Calculated properties

According to r²SCAN, Cd3NaO4 (space group Cmmm) has a bulk modulus of 118 GPa.
According to r²SCAN+D4, Ag3Hf (space group P4/nmm) has a bulk modulus of 107 GPa.
At the r²SCAN level, ThWB4 (space group Cmmm) shows a bulk modulus of 235 GPa.
According to r²SCAN+U, CuBa2F6 (space group Cmce) has a bulk modulus of 60 GPa.
According to r²SCAN+U, Ni11NbO20B4 (space group Pmc21) has a bulk modulus of 182 GPa.
At the r²SCAN level, Y2CF2 (space group P-3m1) shows a bulk modulus of 124 GPa.
At the r²SCAN+rVV10 level, AuY4Te3 (space group Cmmm) shows a bulk modulus of 63 GPa.
At the r²SCAN+rVV10 level, Sc4BiTe3 (space group Cmmm) shows a bulk modulus of 68 GPa.